Computed values

With r2SCAN, we obtain for Ti3Pd3Au2 [P4/mmm] an electronic density of states at the Fermi level N(EF) of 0.71 per eV per atom. With r2SCAN, we obtain for Pd6PtTa [I4/mmm] an electronic density of states at the Fermi level N(EF) of 0.39 per eV per atom. With r2SCAN, we obtain for Hf2In3Ti3 [Immm] an electronic density of states at the Fermi level N(EF) of 0.51 per eV per atom. Calculations on In2Mg8Pt [Immm] with r2SCAN yield an electronic density of states at the Fermi level N(EF) of 0.33 per eV per atom. Calculations on Y4Rh2Pt [R-3m] with r2SCAN yield an electronic density of states at the Fermi level N(EF) of 0.45 per eV per atom. Calculations on CuP4Ru6 [P-6m2] with r2SCAN yield an electronic density of states at the Fermi level N(EF) of 0.37 per eV per atom. Calculations on Al4Ga3La2Mg [P-4m2] with r2SCAN yield an electronic density of states at the Fermi level N(EF) of 0.58 per eV per atom. With r2SCAN, we obtain for NbSe2Sn [P63/mmc] an electronic density of states at the Fermi level N(EF) of 0.30 per eV per atom. With r2SCAN, we obtain for CoInTi [Cmcm] an electronic density of states at the Fermi level N(EF) of 0.38 per eV per atom. With r2SCAN, we obtain for AsNi5 [C2/m] an electronic density of states at the Fermi level N(EF) of 1.05 per eV per atom. Calculations on Sc3PdPt2Ga3 [P-62m] with r2SCAN yield an electronic density of states at the Fermi level N(EF) of 0.58 per eV per atom. With r2SCAN, we obtain for Al4Ba2Ga3Si [P-4m2] an electronic density of states at the Fermi level N(EF) of 0.23 per eV per atom. Calculations on Cu4SrZn4 [I4/m] with r2SCAN yield an electronic density of states at the Fermi level N(EF) of 0.35 per eV per atom. With r2SCAN, we obtain for La2MgRh4Si3 [P-4m2] an electronic density of states at the Fermi level N(EF) of 0.71 per eV per atom. With r2SCAN, we obtain for YPt3Si2 [C2/m] an electronic density of states at the Fermi level N(EF) of 0.46 per eV per atom. Calculations on Fe2GeIr [F-43m] with r2SCAN yield an electronic density of states at the Fermi level N(EF) of 0.54 per eV per atom.